DFT results

Crystal	Symmetry	System	Functional	Remark	Hole mass (harmonic mean over directions) [m_e]
cubic O$_{3}$SnSr	Pm$\bar{3}$m	+3% (111) biaxial strain, out-of-plane dimension fixed	PBEsol	doubtful	1.129
ordered Sc$_{0.8}$Ga$_{0.2}$N	I$\bar{4}$m2	-	vdW-DF-C09	-	1.410
In2Si2O7	C2/m	at 3 GPa	MGGAC	doubtful	2.358
Cs2NaYbCl6	Fm-3m	-	HSE06	doubtful	1.858